Computed values

SrBaF4 [P4/mmm] by PBEsol → electron effective mass 0.53 electron masses
Zr3SiO8 [Pmmm, orthorhombic], at the lattice parameters of Zr3TiO8 by r2SCAN → electron effective mass 0.99 electron masses
SnGeSi2O8 [P1, triclinic], [001] axis strained uniaxially by +1.5% by GLLB-SC (remark: doubtful: the differences between the cells may be largely numerical noise or rounding) → electron effective mass 0.82 electron masses
In2Al5AsSb4P2 [Cm, monoclinic], [100] axis strained uniaxially by +0.5% by PBEsol → electron effective mass 0.10 electron masses
Zn2SnGeO6 [C2/m, monoclinic], [001] axis strained uniaxially by +1% by PBE → electron effective mass 0.22 electron masses
indium scandium oxide InScO3 [R32, rhombohedral] by PBEsol → electron effective mass 0.34 electron masses
iron silicide Fe2Si3 [P-4c2, tetragonal], +1.5% [100] uniaxial strain, lateral dimensions fixed by PBEsol (remark: doubtful: the gap is so narrow that the bands may be inverted) → electron effective mass 2.10 electron masses
yttrium thallium zinc phosphide Y3TlZnP4 [P-43m, cubic], [111] axis strained uniaxially by +1.6% by PBE → electron effective mass 0.67 electron masses
ZrSi5N8 [I-4] by RPBE (remark: doubtful) → electron effective mass 1.09 electron masses
magnesium zinc oxide MgZn5O6 [R3, rhombohedral], biaxially strained by +3% in the (10-10) plane by PBEsol → electron effective mass 0.17 electron masses
hafnium zirconium titanium oxide HfZrTi2O8 [Pm, monoclinic] by PBE+U → electron effective mass 1.03 electron masses
MgGeN2 [R-3m] by PBE+D2 → electron effective mass 0.39 electron masses
AlGa5N6 [P-6m2] by r2SCAN+D3(BJ) → electron effective mass 0.18 electron masses
α-caesium tin bromide by SCAN → electron effective mass 0.13 electron masses
PbSe, sheet, +2% biaxial strain in its plane by PBE → electron effective mass 0.13 electron masses
RbSrLaTeO6 [F-43m], at 4.5 GPa by PBE → electron effective mass 0.54 electron masses
Li2TaSbO6 [R3, rhombohedral] by TPSS → electron effective mass 0.70 electron masses
Na5Cl4Br [I4/mmm, tetragonal] by r2SCAN → electron effective mass 0.39 electron masses
magnesium beryllium zinc sulfide Mg3Be3Zn2S8 [C2/m, monoclinic], at a pressure of 4 GPa by PBE → electron effective mass 0.40 electron masses
barium lanthanum niobium selenide Ba2LaNbSe6 [C2/m, monoclinic] by PBE → electron effective mass 0.42 electron masses
K2Na2H4SeS3 [Cm] by r2SCAN → electron effective mass 0.37 electron masses
HfSn2SiO8 [Cmmm, orthorhombic], biaxially strained by +3% in the (001) plane by revTPSS → electron effective mass 0.27 electron masses
indium gallium phosphide InGa3P4 [P3m1, trigonal] by PBE → electron effective mass 0.16 electron masses
mercury zinc telluride Hg2ZnTe3 [C2, monoclinic], biaxially strained by +2% in the (001) plane by RPBE+D3 → electron effective mass 0.26 electron masses
Mg3SSeTe [Imm2] by LDA → electron effective mass 0.20 electron masses
magnesium cadmium zinc oxide Mg3CdZn2O6 [Pm, monoclinic] by vdW-DF-cx → electron effective mass 0.22 electron masses
Ga2SeS [R3m, rhombohedral], +1.12% [1-100]/[0001] shear strain by r2SCAN+D3(BJ) (remark: doubtful) → electron effective mass 0.40 electron masses
barium calcium titanium oxide BaCaTi2O6 [Fm-3m, cubic], biaxially strained by +2.4% in the (001) plane by PBEsol → electron effective mass 0.57 electron masses
SnMgGe2N4 [Cm, monoclinic], biaxially strained by -2.4% in the (001) plane by PBEsol (remark: doubtful: the k-points may have missed a band edge, or a crossing of bands) → electron effective mass 0.55 electron masses
MgCd3SSe3 [R3m], +5.4% shear strain between [1-100] and [11-20] by optB88-vdW → electron effective mass 0.10 electron masses
indium aluminum nitride In3AlN4 [Pm, monoclinic], biaxially strained by -3% in the (001) plane by PBEsol → electron effective mass 0.08 electron masses
yttrium aluminum nitride Y6AlN7 [C2/m, monoclinic] by PBE (remark: doubtful) → electron effective mass 0.22 electron masses